Within DFT-r2SCAN, a cubic NaAsF$_6$(111) slab (space group Fm$\bar{3}$m) is found to have an E$_{surf}$ of 0.21 J/m^2.

MoSi2-type FeAl2 (space group I4/mmm) (no spin) was studied in DFT-r2SCAN, where its D$_{calc}$ equals 4.88 g/cc and its cohesive energy per atom equals 4.20 eV per atom.